hexagonal Hf5Ir3 (space group P63/mcm)
functional: r²SCAN
unscreened plasma energy of free electrons: 2.46 eV
least unscreened plasma energy over polarisations: 1.90 eV
lowest plasmon: 15.32 eV
sunlight absorbed by an opaque piece: 43 %
daylight through a 10 nm film: 20 %
width of hyperbolic range: 0.00 eV